Calculated properties

When V4WC4O (R-3m) is calculated with PET-MAD-S 1.6 (machine-learned potential), the shear modulus (Hill average) is 127.4 GPa, the Young's modulus (Hill average) is 329.5 GPa, the elastic constant C11 is 447.4 GPa, the elastic constant C12 is 170.7 GPa, the elastic constant C13 is 185.1 GPa and the elastic constant C33 is 408.8 GPa.
We ran HSE06 hybrid DFT on rhombohedral Zr₅Al₂B₃ (R-3m, #166) and found that its calculated band gap is 0.00 eV.
When Ni3Sn-type Ti₃In ((0001)-plane biaxial strain: +1%) is calculated with DFT-LDA, the density of states within about 0.2 eV of the Fermi level is 1.057 states/eV per atom.
When tetragonal Fe₂CrCSn (P4/mmm, #123) ((001)-plane biaxial strain: +1%) is calculated with DFT (PBEsol), the volume is 11.6 Å³/atom.